Simulation summary

zirconium pyroarsenate in P2$_{1}$/c by r²SCAN -> mean electron mass 1.00 m_e